Within HISS + transition-state theory with r2SCAN prefactors, H_i in a melt-quenched a-InGaZnO4 model, dT/dt = -3 K/ps during the quench (168-atom sample no. 5) (remark: a learned potential made the glass; the activation energy is too high, to judge by measurements) is found to have a log10 of the defect's diffusivity in cm²/s (charge +1, at 100 °C) of -16.0, a log10 of the defect's diffusivity in cm²/s (charge +1, at 200 °C) of -13.0, a log10 of the defect's diffusivity in cm²/s (charge +1, at 300 °C) of -11.0 and a log10 of the defect's diffusivity in cm²/s (charge +1, at 400 °C) of -9.6.